First-principles data

Compound	Symmetry	System	Theory	Remark	Result
Ba2LiAgHfS5	P-1	-	r²SCAN	-	hole mass (harmonic mean over directions) 0.771 m_e
cubic perovskite CsCdCl3	-	-	r²SCAN	doubtful	hole mass (harmonic mean over directions) 0.628 m_e
Ca2MgS3	Immm	-	rMS-RPBEl	-	hole mass (harmonic mean over directions) 0.555 m_e
ScInS2	R-3m	-	r²SCAN	-	hole mass (harmonic mean over directions) 0.292 m_e
CsLiCdTe2	I-4m2	-	r²SCAN	-	hole mass (harmonic mean over directions) 0.536 m_e; shear modulus (Hill average) 11.96 GPa; Young's modulus (Hill average) 29.81 GPa; elastic constant C11 44.21 GPa; elastic constant C12 7.26 GPa; elastic constant C13 11.54 GPa
Ca2V2O7	C2/m	-	MS1	doubtful	hole mass (harmonic mean over directions) 4.046 m_e
BaSrMgAs2	Cmc21	-	r2SCAN+SOC	-	hole mass (harmonic mean over directions) 0.438 m_e
Al3In2GaP4As2	Cm	-	PBEsol	-	hole mass (harmonic mean over directions) 0.223 m_e; energy of mixing from In5GaP4As2 and Al5GaP4As2 in the Cm structure 9.334 meV/atom
CdGeTeO6	P312	-	mBEEF	-	hole mass (harmonic mean over directions) 1.245 m_e
NiS6F2	C2/m	-	r2SCAN+rVV10	not the ground state	hole mass (harmonic mean over directions) 1.771 m_e; largest spin moment on one atom 1.645 μB
ordered Mg0.5Cd0.25Zn0.25Se	Cm	-	LDA	-	hole mass (harmonic mean over directions) 0.351 m_e
CrS2	R3m	2D slab, 3 monolayers	r2SCAN+D3(BJ)	-	hole mass (harmonic mean over directions) 1.817 m_e
ordered ZnAs1.25P0.75	P1	-	TASK	doubtful	hole mass (harmonic mean over directions) 0.593 m_e
Sn2PtSe6	R-3	2D slab, 1-layer slab	rev-vdW-DF2	doubtful: two programs disagree under rev-vdW-DF2	hole mass (harmonic mean over directions) 0.830 m_e
ordered LaCsSe0.25S0.75Te	R3m	-	r²SCAN	-	hole mass (harmonic mean over directions) 0.661 m_e; energy of mixing from LaCsSeTe and LaCsSTe in the R3m structure 1.127 meV/atom
Cd6SO5	R3	-	r²SCAN	-	hole mass (harmonic mean over directions) 0.256 m_e; energy of mixing from CdO and CdS in the P63mc structure 25.38 meV/atom
InAl2P2Sb	Imm2	-	PBEsol+D3(BJ)	-	hole mass (harmonic mean over directions) 0.300 m_e
LaGaTeS	Pm	-	PBEsol	-	hole mass (harmonic mean over directions) 0.337 m_e; shear modulus (Hill average) 31.63 GPa; Young's modulus (Hill average) 79.64 GPa; highest zone-centre vibration of the computed cell 247.2 cm⁻¹; Poisson's ratio (Hill average) 0.259; longitudinal speed of sound in a polycrystal 3.988 km/s
B4PN3	Imm2	-	r2SCAN-L	-	hole mass (harmonic mean over directions) 0.809 m_e
NiBi2F8	C2/m	-	r2SCAN+rVV10	not the ground state; doubtful	hole mass (harmonic mean over directions) 7.103 m_e
K2CdGeO4	I-4	-	vdW-DF2	doubtful	hole mass (harmonic mean over directions) 5.005 m_e
ordered Cs2BaCl2I0.5Br1.5	Amm2	-	r²SCAN	doubtful	hole mass (harmonic mean over directions) 2.988 m_e
Ag2Al2STe3	C2	-	PBEsol	-	hole mass (harmonic mean over directions) 0.267 m_e; shear modulus (Hill average) 18.04 GPa; Young's modulus (Hill average) 48.67 GPa; highest zone-centre vibration of the computed cell 390.6 cm⁻¹; Poisson's ratio (Hill average) 0.349; longitudinal speed of sound in a polycrystal 3.864 km/s
Sn5S6	C2/m	-	r2SCAN+rVV10	doubtful: the gap is so narrow that the bands may be inverted	hole mass (harmonic mean over directions) 0.356 m_e
Na2LaSbTe4	P2/m	-	HSEsol	-	hole mass (harmonic mean over directions) 0.302 m_e; shear modulus (Hill average) 17.52 GPa; Young's modulus (Hill average) 44.18 GPa; Poisson's ratio (Hill average) 0.261; longitudinal speed of sound in a polycrystal 3.210 km/s; transverse speed of sound in a polycrystal 1.826 km/s
CaZnO2	P3121	-	EV93	doubtful	hole mass (harmonic mean over directions) 3.963 m_e
SrPbSe2	R-3m	-	r²SCAN	-	hole mass (harmonic mean over directions) 0.367 m_e
ordered Mg0.5Hg0.5Se0.75S0.25	Pm	-	mBEEF	doubtful	hole mass (harmonic mean over directions) 0.620 m_e
ordered ZnS0.2Te0.8	Imm2	-	LDA	-	hole mass (harmonic mean over directions) 0.370 m_e
HfTeSe4	C2/m	2D slab, 1-layer slab	optB88-vdW	-	hole mass (harmonic mean over directions) 0.250 m_e
Bi3SbS2Te4	Pm	-	r2SCAN+rVV10	-	hole mass (harmonic mean over directions) 0.201 m_e
SrY2O4	Fd-3m	-	OFR2	-	hole mass (harmonic mean over directions) 1.524 m_e